First-principles data

At the HSE level, substitutional strontium on the gallium site in gallium nitride GaN (charge 0, spin 1/2, about Cs symmetry, nucleus: Sr with 5 N at 2.31 to 3.05 Å, part of the defect, 2.32 Å from the atom with the most spin) (remark: the isotropic part lacks core polarization) shows a principal ⁸⁷Sr hyperfine value (smallest in size) of 4.07 MHz, a principal ⁸⁷Sr hyperfine value (middle in size) of 4.14 MHz and a principal ⁸⁷Sr hyperfine value (largest in size) of -35.7 MHz.